Simulation summary

formula; system; functional; remark; result
As substituting for Si at the Σ3 (112)[1-10] symmetric tilt boundary in fluorite CoSi2; one impurity atom per 1.04 nm²; DFT (r2SCAN); not checked against measurements; E_seg at the most stable segregation site, relative to a substitutional site in bulk CoSi2 (negative if bound) -0.18 eV
Cl substituting for Co at the coincidence interface of Si-terminated CoSi2(111) with Ru(0001); one solute atom per 0.86 nm², matched at 7:13 surface cells, rotated by 5.2°, Ru strained by 2% and 2%; DFT (PBEsol); "not checked against measurements; an idealized interface, with no sites tried inside the Ru"; E_seg at the most stable segregation site, relative to a substitutional site in bulk CoSi2 (negative if bound) -0.92 eV
Cl replacing Si at the coincidence-lattice interface between Si-terminated CoSi2(111) and β-Si3N4(0001); Si replaced by a solute atom 2.3 Å from the interface, coverage one solute per 0.49 nm², 4 and 1 surface cells matched, relative rotation 0°, Si3N4 strained -1.2% and -1.2%; DFT (r2SCAN); "not checked against measurements; an idealized interface, with no sites tried inside the Si3N4"; E_seg vs. substitutional solute in bulk CoSi2 (E_seg < 0: segregation favored) -0.55 eV
chlorine substituted for silicon at the coincidence interface joining the silicon-terminated (111) faces of CoSi2 and 3C-SiC; solute on the most open Si site, one per 1.10 nm², 9:13 cell match, 13.9° rotation, SiC strain 1.5% and 1.5%; DFT (r2SCAN); "not checked against measurements; an idealized interface, with no sites tried inside the SiC"; E_seg vs. substitutional solute in bulk CoSi2 (E_seg < 0: segregation favored) -1.65 eV